Within r2SCAN+D4, Hg$_{3}$Cd$_{3}$SeS$_{2}$Te$_{3}$ (space group Cm) is found to have an E$_{mix}$ (ref. CdHgSeTe and CdHgSTe, both R3m) of -0.657 meV atom⁻¹.
Within PW91, In$_{3}$PAs$_{2}$ (space group P3m1) (remark: doubtful: it includes the strain energy of another functional's geometry) is found to have an E$_{f}$ of -0.24 eV per atom.
A two-dimensional structure of BiSb$_{3}$S$_{3}$Te$_{3}$ (space group Cm) (number of layers: 1) was studied in PBEsol+D3(BJ) (remark: doubtful), where its CBM depth below vacuum equals 4.88 eV.
Within PBE+rVV10L, the (110) surface of zinc-blende SiGe (space group F-43m) (15.8 Å film, hydrogen-capped) is found to have a VBM depth below vacuum of 4.48 eV.